DFT results

DFT (r2SCAN) run on LuAg4 (I4/m) finished: E_form = -0.2 eV/atom
optPBE-vdW run on Sc2Ge2Te5 (Cm) (remark: doubtful: it includes the strain energy of another functional's geometry) finished: E_form = -0.7 eV/atom
rSCAN run on TaMo2B2 (P4/mbm) (remark: doubtful: it includes the strain energy of another functional's geometry) finished: E_form = -0.5 eV/atom
DFT (LDA) run on As2S5 (C2/c) (remark: doubtful: it includes the strain energy of another functional's geometry) finished: E_form = -0.1 eV/atom; vs measured: As2S5 (phase not stated): formation enthalpy = -35 kcal/mol (298 K)
PET-OMAD-S+D3(BJ) (machine-learned potential) run on LuH2Br (R-3m), sheet, 1 layer thick finished: E_form = -1.0 eV/atom
r2SCAN+D3(BJ) run on ZrSe5 (Cmcm) finished: E_form = -0.8 eV/atom
DFT (PBEsol) run on CuZnGaS3 (Cm) finished: E_form = -0.7 eV/atom
hybrid DFT (HSE06) run on Ba2Mg2ScBi4 (C2/m) (remark: doubtful: it includes the strain energy of another functional's geometry) finished: E_form = -0.8 eV/atom
MS0 run on Ce4Pd8CuPtGa6 (I-42m) (remark: doubtful: it includes the strain energy of another functional's geometry) finished: E_form = -0.8 eV/atom
r2SCAN+D3(BJ) run on YbGa (Pm-3m) (remark: doubtful: it includes the strain energy of another functional's geometry) finished: E_form = -0.7 eV/atom
r2SCAN+rVV10 run on Pt4NiAl4Co (Amm2) finished: E_form = -0.8 eV/atom
DFT (PBEsol) run on CuAg3Pb2Te6 (P1) finished: E_form = 0.0 eV/atom